Task: estimate the DD-PBE0 on HSE06 geometries result for Si on C's site next to interstitial C in 4H-SiC [P63mc] (4H polytype, charge +1, spin 1/2, on the quasi-cubic site of C, about Cs symmetry) (remark: this charge is never the stable one).
Answer: net spin on all the C atoms 0.74 electrons and net spin on all the Si atoms 0.26 electrons